Calculated properties

We ran optB88-vdW//rev-vdW-DF2 on the reaction Ru(acac)* + H* → Ru* + Hacac* on Al/Ru-terminated RuAl(110) (Hacac: acetylacetone (enol), acac: acetylacetonate) (remark: this method puts whole depositions too far uphill) and found that its reaction energy (each species adsorbed separately) is 0.76 eV.
When a Zn atom occupying an Al lattice site (Zn_Al) in AlN (charge 0, spin 1/2, about C3v symmetry, nucleus: Al with 4 N at 1.89 to 1.90 Å, 4.91 Å from the atom with the most spin, mean of 3 alike) is calculated with r2SCAN on HSE06 geometries (remark: the isotropic part lacks core polarization), the isotropic ²⁷Al hyperfine coupling a is 0.90 MHz and the axial ²⁷Al hyperfine coupling b (A∥ = a + 2b) is 1.16 MHz.
We ran LAK on r2SCAN geometries on an In atom (bonded to 5 O; 3.94 Å from the defect) at an O vacancy with one H 2.1 Å away (charge -1; as H on metal; the missing O was bonded to 2 In, 1 Ga and 1 Zn; the metals nearest to the vacant site are In at 1.3 Å, In at 2.1 Å, Ga at 2.3 Å, Zn at 2.7 Å and Ga at 3.4 Å) in melt-quenched amorphous InGaZnO4 (quench rate 3 K/ps) (remark: such values missed their lab check, which had only other elements; a learned potential made the glass; metals trap two of the electrons, and in HSE06 such forms are almost never as stable as charge +1) and found that its quadrupole coupling C_Q of ¹¹⁵In is 165 MHz.
We ran HSE06 on vanadium (V, which isn't a vacancy) on Ga's site in zinc-blende GaAs (space group F-43m) (charge -1, spin 3/2, about C3v symmetry, nucleus: As with 4 Ga at 2.44 to 2.45 Å, 6.08 Å from the atom with the most spin, mean of 3 alike) and found that its quadrupole coupling eQVzz/h of ⁷⁵As is -7.87 MHz, its field-gradient asymmetry η is 0.04, its net spin on the atom (in its Voronoi cell) is 0.001 electrons, its net s spin on the atom (in its PAW sphere) is 0.001 electrons and its net p spin on the atom (in its PAW sphere) is -0.001 electrons.
When the band of the O-H stretch of OH bonded to Hf (one mode per cell) at the reacting site before the step O-HfCl2(OH)* + H2O → O-HfCl(OH)2* + HCl (earlier: HfCl4 binds at O-H and loses Cl as HCl, then H2O replaces the grafted group's Cl with OH, releasing HCl) on SiO2(101) (α-cristobalite, 4.9 single silanols/nm²) (lateral cell size 1.6 nm²) is calculated with rev-vdW-DF2, the mean length of the stretching bonds is 0.973 Å.
When the band of the antisymmetric C-H stretch of CH2 bonded to C and Ru (2 modes per cell) at the reacting site after the step Ru(dmbd)(CO)3 → Ru(dmbd)(CO)2* + CO* (dmbd = 2,3-dimethylbutadiene) on bare Mo(110) (1.1 nm² cell) is calculated with r2SCAN+rVV10 (remark: not checked against measurements; the product may have lower forms), the infrared intensity (per cell, field normal to the surface) is 0.9 km/mol.
We ran r2SCAN+rVV10 on the etch step (*Ge)(*Si)(*SiH)GeH + Cl2(g) → (*Ge)(*SiH)GeHCl + *SiCl (Cl2 breaking the Ge-Si back bond) on Si0.5Ge0.5(100)-(2×1):H (one H per dimer atom) (Ge bound before reaction to one H (1.54 Å), two Si (2.40 and 2.46 Å) and another Ge (2.44 Å), of which the 2.40 Å bond breaks, 1.22 nm² in-plane cell) (remark: one random arrangement of the alloy) and found that its zero-point correction to the reaction energy (from the separated reactants to the product) is 0.03 eV.
When a Ga atom (bonded to 4 O; 3.53 Å from the defect) at an O vacancy (charge 0; the missing O was bonded to 2 In and 1 Zn; nearest metals In at 1.9 Å, Zn at 2.3 Å, Zn at 2.6 Å, In at 2.7 Å and Zn at 3.2 Å) in amorphous phase of In-Ga-Zn-O with 2:1:2 cation stoichiometry is calculated with r2SCAN (remark: such values missed their lab check; a learned potential made the glass; it may ionize in a larger cell), the quadrupole coupling C_Q of ⁷¹Ga is 10.9 MHz and the field-gradient asymmetry η is 0.44.
We ran LAK on r2SCAN+rVV10 geometries on 2H-WSe2 (P63/mmc) with 6.25% of the Se atoms replaced by S (2.0×10²¹ cm⁻³) (layered bulk, neutral dopants in a periodic supercell, undoped r2SCAN+rVV10 lattice parameters, without SOC) (remark: the same calculation in HSE06 missed its lab check) and found that its computed change in the band gap on doping (between the host-like band edges) is -0.003 eV.
We ran rev-vdW-DF2 on an ordered monolayer of the phosphonic acid C11H23O3P (R-PO(OH)2 → RPO3H* + ½ H2, R = undec-10-enyl) on bare (111)-oriented silver surface (Γ = 3.47 molecules nm⁻², 1/cell) and found that its number of gauche bonds in the tails is 0 per cell, its mean number of bonds to the surface is 3 per molecule and its mean bond length from the molecule's O to the surface's Ag is 2.40 Å.
We ran r2SCAN+rVV10 on a surface Hf atom (bonded to 6 O, and to Cl of the adsorbate; 0.9 Å below the adsorbate-free surface's top heavy atom; one of 3 alike) beside intact adsorbed Si2Cl6 on clean monoclinic HfO2(-111) surface (coverage 0.76 × 10¹⁴ cm⁻²) (remark: at best metastable, as a reacted form is lower) and found that its shortest bond length Hf-O is 2.02 Å, its longest bond length Hf-O is 2.26 Å and its bond length Hf-Cl (to the adsorbate) is 2.70 Å.
When a Ba atom occupying an Al lattice site (Ba_Al) in Al3InP4 (space group P-43m, No. 215) (ordered phase of the alloy) is calculated with DD-RSH-CAM (remark: this method missed its lab check), the transition level above valence band (0/-1) is 1.05 eV and the transition level below conduction band (0/-1) is 1.50 eV.
We ran HSE06 on r2SCAN geometries on an In atom (bonded to 5 O; 3.96 Å from the defect) at an O vacancy holding two H (charge +2; as one H on metal and a hydroxyl; the missing O was bonded to 4 In; nearest metals In at 1.9 Å, In at 2.4 Å, In at 2.5 Å, In at 2.9 Å and Zn at 3.5 Å) in amorphous ternary oxide containing indium and zinc in a mole ratio of 2 to 1 (remark: such values missed their lab check, which had only other elements; a learned potential made the glass) and found that its quadrupole coupling C_Q of ¹¹⁵In is 435 MHz.
When the Fe interstitial (Fe_i) in monoclinic O2Zr (space group P2_1/c, No. 14) (ground-state configuration along the migration path) is calculated with HSE06 (remark: a rival form or path lies close; not checked against measurements), the relaxation volume (charge +3, Fermi level at the valence band top) is 8.3 Å³ and the relaxation volume (charge +3, Fermi level at the conduction band bottom) is 6.6 Å³.
We ran binary-encounter-Bethe (BEB) theory on Hartree-Fock orbitals with an ωB97M-V threshold on gaseous CoCp(CO)(CNMe) (name: carbonyl(cyclopentadienyl)(methyl isocyanide)cobalt) (remark: not checked against measurements; its ionization threshold is unsure) and found that its total electron-impact ionization cross section at 8 eV is 0.403 Å², its total electron-impact ionization cross section at 10 eV is 1.04 Å², its total electron-impact ionization cross section at 12 eV is 1.87 Å², its total electron-impact ionization cross section at 15 eV is 3.40 Å², its total electron-impact ionization cross section at 20 eV is 7.17 Å² and its total electron-impact ionization cross section at 30 eV is 13.8 Å².
When a surface Ga atom (bonded to 5 O, and to O of the adsorbate; 1.8 Å below the adsorbate-free surface's top heavy atom) beside the adsorbed product of the step O-GaMe2* + H2O → O-GaMe(OH)* + CH4 (earlier: GaMe3 binds at O-H and loses Me as CH4) on hydroxylated β-Ga2O3(010) surface with 5.8 terminal and 5.8 bridging OH groups per nm² (coverage 0.73 × 10¹⁴ cm⁻²) is calculated with r2SCAN ΔSCF on r2SCAN+rVV10 geometries (remark: its lab check passed, but had no case like this; its calibration, in a metal, may not carry over; the product may have lower forms), the core-level Ga 2p3/2 binding energy (from the vacuum level of the adsorbate-free surface, calibrated to one measured line) is 1122.29 eV.
When a C atom (in C5H7O2; bonded to 3 H and C; one of 2 alike) of reacted acetylacetone (enol) (split into C5H7O2 (on Y) and H (on O)) on (111) facet of Y2O3 in the bixbyite structure, hydroxylated to 3.1 bridging OH per nm² (coverage 0.52 × 10¹⁴ cm⁻²) is calculated with PBEsol ΔSCF on r2SCAN+rVV10 geometries (remark: its lab check passed, but had no case like this; other products may be lower), the core-level C 1s binding energy (from the vacuum level of the adsorbate-free surface, calibrated to one measured line) is 289.48 eV.
When gaseous Ni(CO)3(PMe3) (name: tricarbonyl(trimethylphosphine)nickel) is calculated with PBE0-D3(BJ)//ωB97X-D3(BJ) (remark: not checked against measurements; the ion is at best metastable), the anion vertical detachment energy (the anion is in loosely held pieces) is 1.49 eV.
We ran r2SCAN on the neutral vacancy (V_Al) in Al (space group Fm-3m, No. 225) (remark: not checked against measurements) and found that its formation energy is 0.73 eV.
When the gas-phase dissociation VCl3(NHtBu) → VCl3 + NHtBu is calculated with r2SCAN-D4//ωB97X-D3(BJ) (remark: not checked against measurements), the bond dissociation energy at 0 K is 3.13 eV.
When an S vacancy near the interface of amorphous HfO2 on monolayer WS2 (1.5 Å into the monolayer WS2 from interface 2, total charge +1, reaction: H in the S vacancy → the vacancy + H on a nearby anion) is calculated with r2SCAN+rVV10 (remark: one path at one site in one model; the products have a lower arrangement; not checked against measurements), the reverse barrier is 2.39 eV and the reaction energy (final less initial state) is -0.53 eV.
We ran rev-vdW-DF2 on TiI4* → TiI3* + I* on Si-terminated C54-TiSi2(111) with 17.6 H/nm² preadsorbed (simulation cell of 1.36 nm² in the surface plane) (remark: the layer has a lower arrangement that the search missed; the saddle has no imaginary mode on a rigid slab; the surface itself rearranges; the layer rearranges into a lower form than its reference; the search may have missed a lower arrangement of the layer; may include a further rebuilding of the surface) and found that its Ti-I distance in the transition state (breaking bond) is 3.27 Å, its net Bader charge on the adsorbate in the transition state is -0.06 e and its zero-point correction to the forward barrier is -0.01 eV.
When an N atom (in C4H12HfN2; bonded to 2 C and Hf) of the adsorbed product of the step Hf(NMe2)3* → Hf(NMe2)2* + NMe2* (earlier: Hf(NMe2)4 dissociates at its bond to NMe2) on bare TiN(100) (coverage 0.86 per nm²) is calculated with PBEsol ΔSCF on r2SCAN+rVV10 geometries (remark: not checked against measurements; the program warned about the relaxation's electronic state; the product may have lower forms; the hole is probably overscreened in this small cell), the core-level N 1s binding-energy shift (relative to N bonded to 2 C and Hf in gaseous Hf(NMe2)4, after adding the adsorbate-free surface's work function) is -1.66 eV.
When the Mg–N complex (Mg_Ga–N_P) in GaP (charge -1, C3v symmetry, local vibrational mode: the 2nd highest of 3, mainly a stretch of Mg-N) is calculated with r2SCAN, the share of the mode's kinetic energy (on the defect's N) is 0.81, the share of the mode's kinetic energy (on the defect's Mg) is 0.14 and the angle of the motion from a ⟨111⟩ direction (for the defect's N) is 1 degrees.